Calculated properties

[RPBE//rev-vdW-DF2] elementary step Si₃H₈* → SiH₃SiH₂SiH₂* + H* on NbSi₂(10-12) (Si termination) with N(CH₃)₂ pre-adsorbed at 3.9 per nm², 1.53 nm² cell (remark: the layer rearranges into a higher form than its reference, and a lower one may exist; an adsorbate has partly split; an adsorbed state may be short-lived; the surface itself rearranges): reverse activation energy relative to the separately adsorbed products = 0.48 eV
[RPBE//rev-vdW-DF2] reaction CH₃CH₂I* → CH₃CHI* + H* on Ru(0001) precovered with 2.9 TMM per nm², 1.02 nm² cell, tmm: trimethylenemethane (remark: further bonds break past the saddle): reverse activation energy relative to the separately adsorbed products = 0.91 eV, TS energy vs. gas-phase reactant = 3.12 eV
[RPBE//rev-vdW-DF2] surface reaction SiH₃Cl* → SiH₂Cl* + H* over PtSi(011), Si-terminated, axes b < a < c, with a preadsorbed Si density of 15.8 per nm², 1.58 nm² cell (remark: the surface itself rearranges; the layer rearranges into a lower form than its reference; an adsorbed state may be short-lived; the search may have missed a lower arrangement of the layer): reverse activation energy relative to the separately adsorbed products = 1.61 eV